DFT results

Calculations on an O atom (bonded to 2 In and 2 Zn; 3.78 Å from the defect) at an O vacancy holding one H (charge +1; as H on metal; the missing O was bonded to 2 In and 1 Ga; nearest metals Ga at 1.8 Å, In at 2.3 Å, In at 2.4 Å, Ga at 3.3 Å and Zn at 3.4 Å) in amorphous InGaZnO4 of low density (4.75 g/cm³) with r²SCAN (remark: such values missed their lab check; a learned potential made the glass) yield a quadrupole coupling C_Q of ¹⁷O of 4.34 MHz and a field-gradient asymmetry η of 0.33.